Simulation summary

With PET-OMat-S (machine-learned potential), we obtain for a Ge substitutional on C ($\mathrm{Ge_{C}}$) (site 3 of 7) in Hf$_{4}$Nb$_{2}$TiC$_{7}$ (Imm2) (site fraction 1/14) a substitution energy of 2.7 eV. Calculations on an In substitutional on Si ($\mathrm{In_{Si}}$) (next to 1 Ge and 3 Si) in ordered Si$_{0.5}$Ge$_{0.25}$Sn$_{0.25}$ (P2/m) (site fraction 1/16) with SOGGA yield a substitution energy of 0.0 eV. Calculations on a P substitutional on Se ($\mathrm{P_{Se}}$) in ordered YTe$_{0.5}$Se$_{0.5}$ (R3m) (site fraction 1/7) with PBEsol yield a substitution energy of 0.0 eV. Calculations on a Co substitutional on Zn ($\mathrm{Co_{Zn}}$) (6-fold site) in zinc orthotitanate (Zn$_{2}$TiO$_{4}$) (P4$_{3}$22) (site fraction 1/8) with r2SCAN yield a substitution energy of 0.8 eV. Calculations on an As substitutional on Te ($\mathrm{As_{Te}}$) in Cu$_{3}$VS$_{3}$Te (R3m) (site fraction 1/4) with PBEsol yield a substitution energy of 1.0 eV. Calculations on a Ge substitutional on Sn ($\mathrm{Ge_{Sn}}$) in BaAu$_{2}$Sn (P6$_{3}$/mmc) (site fraction 1/8) with HSE06 yield a substitution energy of 0.5 eV. With HSE06, we obtain for Te substituting for As in Be2Si2P3As (C2) (1 in 6) (remark: doubtful: it includes the strain energy of another functional's geometry) a substitution energy of 1.7 eV. Calculations on a Nb substitutional on Ta ($\mathrm{Nb_{Ta}}$) in a sheet of Hf$_{2}$TaSSe$_{5}$ (site fraction 1/5) with HSE06 (remark: doubtful: the cells may differ in a second way, such as a distortion that only some of them made, so their differences needn't come from the stated change) yield a substitution energy of -0.3 eV. Calculations on an Au substitutional on Cu ($\mathrm{Au_{Cu}}$) (next to 2 Al, 6 Cu, 2 Ni and 2 Pt) in Pt$_{2}$Ni$_{2}$Cu$_{5}$Al (C2) (site fraction 1/15) with PBEsol yield a substitution energy of 0.2 eV. With HSE06, we obtain for an Ag substitutional on Cu ($\mathrm{Ag_{Cu}}$) in Pt$_{5}$Cu$_{2}$Ga (Pbam) (site fraction 1/8) a substitution energy of 0.8 eV. Calculations on P substituting for S (site 3 of 7) in Cd4HgZn2S7 (Cm) (1 in 21) with r2SCAN+D3(BJ) yield a substitution energy of 2.7 eV. Calculations on a Ga substitutional on Sn ($\mathrm{Ga_{Sn}}$) in Hf$_{4}$SnC$_{2}$Bi (P$\bar{6}$m2) (site fraction 1/4) with PET-OMat-S (machine-learned potential) yield a substitution energy of 0.1 eV. Calculations on a Cu substitutional on Mn ($\mathrm{Cu_{Mn}}$) in Sc$_{2}$MnS$_{4}$ (C2/m) (site fraction 1/4) with PBEsol yield a substitution energy of 0.9 eV. With AM05, we obtain for As substituting for P (site 2 of 6) in GaB2P3 (Cm) (1 in 12) (remark: doubtful: it includes the strain energy of another functional's geometry) a substitution energy of 0.6 eV. Calculations on a Fe substitutional on Ta ($\mathrm{Fe_{Ta}}$) in M-type lutetium tantalate (C2/c) (site fraction 1/4) with PBEsol yield a substitution energy of 7.4 eV. Calculations on Te substituting for P (next to 4 In) in InGaP2 (P-4m2) (1 in 12) with r2SCAN yield a substitution energy of 1.3 eV.